Crystal  Space group  System  Theory  Result
monoclinic Al2In2N3Sb  Cm  -  LDA  density of states within about 0.2 eV of the Fermi level 0.210 states/eV per atom
tetragonal titanium tantalum vanadium germanide (Ti2TaVGe2)  P-4m2  -  TPSS  density of states within about 0.2 eV of the Fermi level 0.568 states/eV per atom
orthorhombic lutetium monosilicide  Cmcm  -  PBEsol  density of states within about 0.2 eV of the Fermi level 0.455 states/eV per atom; mean Fermi velocity 5.009 10⁵ m/s; Drude plasma energy (mean over directions) 4.164 eV; resistivity times mean free path, ρλ (mean over directions) 15.61 10⁻¹⁶ Ω m²
rhombohedral copper nickel silicide (CuNiSi4)  R-3m  -  r2SCAN  density of states within about 0.2 eV of the Fermi level 0.282 states/eV per atom
tetragonal RuNiCuAl2 intermetallic  I4mm  uniaxial [110] strain of -1.2%  HSE06  density of states within about 0.2 eV of the Fermi level 0.294 states/eV per atom
C15 NbCr2  Fd-3m  -  r2SCAN  density of states within about 0.2 eV of the Fermi level 1.002 states/eV per atom
WVN  C2/m  -  BLYP  density of states within about 0.2 eV of the Fermi level 0.614 states/eV per atom
orthorhombic Au3In intermetallic  Pmmn  under biaxial strain of +1.5% in the (001) plane  r²SCAN+SOC  density of states within about 0.2 eV of the Fermi level 0.315 states/eV per atom; mean in-plane stress, positive in tension 1.507 GPa
cubic TaMn4Ru intermetallic  F-43m  under biaxial strain of -1% in the (111) plane  rVV10  density of states within about 0.2 eV of the Fermi level 1.038 states/eV per atom; energy relative to the unstrained cell 3.939 meV/atom; mean in-plane stress, positive in tension -4.935 GPa
YCd5  F-43m  -  PBEsol  density of states within about 0.2 eV of the Fermi level 0.462 states/eV per atom; elastic constant C11 60.68 GPa; elastic constant C12 63.14 GPa; elastic constant C44 19.66 GPa
orthorhombic Hf3NbNi2 intermetallic  Fmm2  -  PBEsol  density of states within about 0.2 eV of the Fermi level 0.920 states/eV per atom; shear modulus (Hill average) 38.36 GPa; Young's modulus (Hill average) 106.5 GPa; Poisson's ratio (Hill average) 0.388; longitudinal speed of sound in a polycrystal 4.108 km/s; transverse speed of sound in a polycrystal 1.760 km/s
PtCu2Al  F-43m  -  LAK  density of states within about 0.2 eV of the Fermi level 0.310 states/eV per atom; mean Fermi velocity 10.44 10⁵ m/s